Compound & System & Method & Remark & Result \\
\hline
thermal ALD cycle NiCl$_2$ → purge → SiH$_3$CH$_3$ → purge for NiSi$_2$ on the Si-terminated (111) surface of NiSi$_2$ & doses: 10 Pa for 2 s then 100 Pa for 10 s, with 5 s purges & a mean-field microkinetic model on RPBE//rev-vdW-DF2 (worse than guessing on published processes) & this model missed its lab check; growth may be false or begin too cold, as the functionals may put it too far downhill; growth from the precursor alone may be false; some by-products' volatility is assumed; saturation is unsure, as dense layers rebuild the surface; no growth of NiSi2; not yet steady & net growth per cycle of nickel at a deposition temperature of 300 °C 0.0066 atoms/nm²; net growth per cycle of silicon at a deposition temperature of 300 °C 0.00 atoms/nm² \\
thermal ALD of Ni on Ni(111) from NiCp(NO), then chd & doses: 10 Pa for 2 s then 100 Pa for 10 s, with 5 s purges, chd: 1,3-cyclohexadiene & a mean-field microkinetic model on RPBE//rev-vdW-DF2 (worse than guessing on published processes) & this model missed its lab check; the model has no sink for the precursor's carbon, so any that stays limits growth; self-limited growth, with solid C favoured; the precursor alone deposits more if its residues can form a compound; the cycles swing, perhaps falsely, and their mean is taken & net growth per cycle of nickel at a deposition temperature of 400 °C 0.91 atoms/nm² \\
thermal ALD of NiSi on Ni/Si-terminated NiSi(010) (axes b < a < c) from Ni(Me-amd)2, then Si2Cl6, then H2 & doses: 10 Pa for 2 s then 100 Pa for 10 s then 100 Pa for 10 s, with 5 s purges, Me-amd: N,N'-dimethylacetamidinate & a mean-field microkinetic model on r2SCAN+rVV10//rev-vdW-DF2 (worse than guessing on published processes) & this model missed its lab check; growth from the precursor alone may be false; the precursor already loosens a ligand as it lands; the model has no sink for the precursor's carbon, so any that stays limits growth; saturation is unsure, as dense layers rebuild the surface; no growth of NiSi, with solid Si3N4 favoured; that may be false, as this functional puts deposition too far uphill & net growth per cycle of nickel at a deposition temperature of 100 °C 0.00 atoms/nm²; net growth per cycle of silicon at a deposition temperature of 100 °C 0.00 atoms/nm² \\